DFT results

- methylated amorphous SiO2 (a model of SiOCH), with 2.8 Si-CH3 and 1.4 OH per nm², MoO2Br2 adsorbed, 1.45 nm² cell: ωB97M-V//r²SCAN+rVV10 (remark: not checked against measurements; one patch of a glass that a learned potential made; the slab may have a lower form) molecular adsorption energy (negative if bound) -0.72 eV
- OH-terminated amorphous Al2O3 (7.2 OH nm⁻²), isopropoxodimethylaluminium adsorbed on a full inhibitor layer of (dimethylamino)trimethylsilane (bound by SiMe3(NMe2) + H* → SiC3H9* + C2H7N; 2.7 per nm²), cell footprint 1.11 nm²: r²SCAN+rVV10 (remark: not checked against measurements; one patch of a glass that a learned potential made; the slab has a lower form) molecular adsorption energy (negative if bound) -1.32 eV
- Ru(0001) surface with a full monolayer of hydrogen adsorbed at fcc sites, butanethiol adsorbed, cell footprint 1.01 nm²: rev-vdW-DF2//r²SCAN+rVV10 (remark: not checked against measurements) molecular adsorption energy (negative if bound) -0.56 eV
- clean W(110), (tert-butylimido)tris(dimethylamido)tantalum adsorbed on a full inhibitor layer of butanethiol (bound by BuSH → C4H9* + S* + ½ H2; 2.7 per nm²), less one molecule per cell,, cell footprint 1.48 nm²: r²SCAN+rVV10 (remark: not checked against measurements; the inhibitors move aside, over an unknown barrier) molecular adsorption energy (negative if bound) -1.10 eV
- bare Mo(110), MoO2Cl2 adsorbed on a full inhibitor layer of benzenethiol (bound by PhSH → C6H5* + S* + ½ H2; 2.0 per nm²), 1.54 nm² cell: rev-vdW-DF2//r²SCAN+rVV10 (remark: not checked against measurements) molecular adsorption energy (negative if bound) -1.85 eV
- pristine (100) surface of TiN, (1-ethyl-1,4-cyclohexadiene)(ethylbenzene)ruthenium adsorbed on a full inhibitor layer of 3-hexyne (bound by hexyne → C6H9* + ½ H2; 2.8 per nm²), less one molecule per cell,, cell footprint 1.78 nm²: rev-vdW-DF2//r²SCAN+rVV10 (remark: not checked against measurements) molecular adsorption energy (negative if bound) -0.86 eV
- amorphous Si3N4 with 4.3×10¹⁴ cm⁻² NH2 and 4.3×10¹⁴ cm⁻² NH, HfCl4 adsorbed on a full inhibitor layer of 1,2,4-triazole (bound by triazole + NH2* → C2H2N3* + NH3; 3.4 per nm²), cell footprint 1.16 nm²: HSE06-D3(BJ)//r²SCAN+rVV10 (remark: not checked against measurements; one patch of a glass that a learned potential made; the slab has a lower form) molecular adsorption energy (negative if bound) -1.61 eV
- OH-terminated amorphous TiO2 (4.1 OH nm⁻²), tricarbonyl(trimethylenemethane)ruthenium adsorbed on a full inhibitor layer of ethanol (bound by EtOH + OH* → C2H5O* + H2O; 4.1 per nm²), less one molecule per cell,, cell footprint 1.46 nm²: rev-vdW-DF2//r²SCAN+rVV10 (remark: not checked against measurements; one patch of a glass that a learned potential made) molecular adsorption energy (negative if bound) -0.52 eV
- bare Cu(111), tetrakis(dimethylamido)hafnium adsorbed on a full inhibitor layer of acetylacetone (enol) (bound by Hacac → C5H7O2* + ½ H2; 2.7 per nm²), 1.48 nm² cell: r²SCAN+rVV10 (remark: not checked against measurements; includes a rearrangement of the surface; the inhibitors move aside, over an unknown barrier) molecular adsorption energy (negative if bound) -1.17 eV
- OH-terminated amorphous HfO2 (6.7 OH nm⁻²), tetrakis(dimethylamido)hafnium adsorbed on a full inhibitor layer of trichloro(propyl)silane (bound by Si(nPr)Cl3 + H* → SiC3H7Cl2* + HCl; 2.5 per nm²), less one molecule per cell,, cell footprint 1.19 nm²: ωB97M-V//r²SCAN+rVV10 (remark: not checked against measurements; one patch of a glass that a learned potential made) molecular adsorption energy (negative if bound) -1.12 eV
- OH-covered Cu2O(100) (5.6 bridging OH per nm²), a model for native Cu oxide, bis(acetylacetonato)dicarbonylruthenium adsorbed, cell footprint 1.43 nm²: rev-vdW-DF2//r²SCAN+rVV10 (remark: not checked against measurements) molecular adsorption energy (negative if bound) -0.86 eV
- amorphous WO3 with 4.1 OH/nm² (model of the native oxide on W), tetrakis(dimethylamido)hafnium adsorbed on a full inhibitor layer of (dimethylamino)trimethylsilane (bound by SiMe3(NMe2) + H* → SiC3H9* + C2H7N; 2.7 per nm²), less one molecule per cell,, cell footprint 1.46 nm²: rev-vdW-DF2//r²SCAN+rVV10 (remark: not checked against measurements; one patch of a glass that a learned potential made) molecular adsorption energy (negative if bound) -0.65 eV
- bare Co(0001), tricarbonyl(trimethylenemethane)ruthenium adsorbed, 0.84 nm² cell: RPBE//r²SCAN+rVV10 (remark: not checked against measurements; the adsorbed molecule has a nearly broken bond) molecular adsorption energy (negative if bound) -0.24 eV
- amorphous Ta2O5 surface with 4.7 OH groups per nm² after bis(ethylcyclopentadienyl)ruthenium reacts with O-H* to form O-Ru(EtCp)* and release ethylcyclopentadiene, H2 adsorbed, cell footprint 1.27 nm²: optB88-vdW//r²SCAN+rVV10 (remark: not checked against measurements; one patch of a glass that a learned potential made; the adsorbed molecule has a nearly broken bond; the slab has a lower form) molecular adsorption energy (negative if bound) -0.39 eV
- AlN(0001), with NH2 on three in four of the top Al atoms and NH3 on the rest, (benzene)(1,3-cyclohexadiene)ruthenium adsorbed, 1.00 nm² cell: ωB97M-V//r²SCAN+rVV10 (remark: not checked against measurements; the polar slab has an unscreened field) molecular adsorption energy (negative if bound) -0.74 eV
- bare C54-TiSi2(001), tetrakis(tert-butoxo)hafnium adsorbed, 1.57 nm² cell: RPBE//r²SCAN+rVV10 (remark: not checked against measurements; the slab has a lower form) molecular adsorption energy (negative if bound) 0.69 eV